Calculated properties

* zinc-blende silicon carbide: r2SCAN+D4 ΔE relative to R3m -0.56 meV per atom